With DFT (r2SCAN), we obtain for a free-standing 1.77 nm thick (001) film of NbAs in I41md (12 atomic layers, unlike faces with the top one Nb-terminated, with 8.3 N atoms/nm² adsorbed in an ordered layer on the top face, 300 K, current along the more conductive in-plane <100> axis) (remark: not checked against measurements; for the clean film: magnetic here, unlike the bulk, perhaps spuriously) a ratio to the clean film's ballistic conductance (along the same crystal direction) of 1.36.
Calculations on a suspended (100)-oriented film, 0.72 nm in thickness, of NiAl intermetallic in Pm-3m (5 atomic layers, both faces Al-terminated, with 6.1 N atoms/nm² adsorbed in an ordered layer on the top face, 300 K, current along [011]) with RPBE on rescaled r²SCAN geometries (remark: not checked against measurements; for the clean film: a slightly lower magnetic state may exist) yield a ratio to the clean film's ballistic conductance (along the same crystal direction) of 0.673.